Crystal & Case & Functional & Remark & Energy of the parent bulk crystal relative to the bulk monoclinic (P21/c) phase [meV per cation] \\
\hline
free-standing ZrO$_{2}$ slab (parent phase: tetragonal P42/nmc, orientation: (112), cation layers: 8) & both surfaces with 1 × (2 Cl in place of one O) per 37 Å² cell each, indexed to a 3.6 Å × 3.6 Å × 5.2 Å cell & one-shot HSE06 on r2SCAN+rVV10 orbitals and geometries & not checked against measurements & 96.6 \\